## VTaB3 (space group Cmcm), dilute Lu solute
r2SCAN results
Ta-site substitutional solution enthalpy of Lu: -1.32 eV
solution energy of Lu on the Ta site at saturation: 0.73 eV
volume change per Lu atom substituting for Ta: 3.8 Å^3

## NiFeSi(210) surface (space group Pnma)
r2SCAN results
r²SCAN adsorption energy of H: -0.69 eV
ΔE_ads(CH3) at the r²SCAN level: 0.68 eV
difference in adsorption energy (H minus CH3) at the r2SCAN level: -1.37 eV

## Ni2SrGe(11-24) surface (space group P63/mmc), no spin
PBEsol results
WF: 3.4 eV

## InY4N3(0001) surface (space group P63/mmc)
r2SCAN results
remark: on the Y side of (0001), nearest to Y
r2SCAN H2(g) dissociative chemisorption barrier: 0.154 eV
r2SCAN TS energy for H2 dissociation relative to the gas-phase molecule and clean surface: 0.15 eV

## CaY2S4 (space group Pnma)
r²SCAN+U, scaled to measurement results
Mn²⁺ luminescence energy from r2SCAN+U: 2.13 eV

## In2Ag2SiS6 (space group Cc), Be_i defect
the study of a defect in DD-RSH-CAM (with r²SCAN's lattice and size correction) results
DD-RSH-CAM donor transition level below the conduction band minimum: 0.78 eV
DD-RSH-CAM energy separation between the deepest defect level and the nearer of the VBM and CBM: 0.78 eV

## Li2NiSn3O8 (space group R-3m)
r2SCAN results
remark: the magnetic order is undecided
net spin moment: 0.1 μB/atom

## ReK4O4 (space group C2/m)
r2SCAN results
E_f: -1.6 eV per atom

## CdSc3N(210) surface (space group Pm-3m)
r2SCAN results
WF: 3.0 eV

## NbCu3O4(110) surface (space group I-42m)
r2SCAN results
surface energy per unit area: 0.2 J m-2

## Pd15ReLa16Sb32 (space group I-42m)
r²SCAN+rVV10 results
E_f: -1.0 eV per atom

## Cu8PdSc3 (space group P3m1)
r2SCAN results
V/N: 14 A^3/atom